DFT results

Q: What does DFT-PBEsol give for Nb4Te3 (R-3m, rhombohedral)?
A: The calculated bandgap energy is 0.00 eV.

Q: What does PET-MAD-S 1.6 (machine-learned potential) give for HfWO5 (Pmn21, orthorhombic) (at 10 GPa)?
A: The volume is 13.5 Å³ per atom.

Task: estimate the MACE-MPA-0+D3(BJ) (machine-learned potential) result for alpha-cristobalite silicon dioxide (P41212, tetragonal) (+1.5% shear strain between [110] and [001]).
Answer: lowest zone-centre optic mode frequency (negative when imaginary) 58.76 cm⁻¹

Task: estimate the PBE0@PBE result for Ga4NP3 (P-4m2, tetragonal) (+4.5% shear strain between [100] and [001]).
Answer: calculated bandgap energy 1.86 eV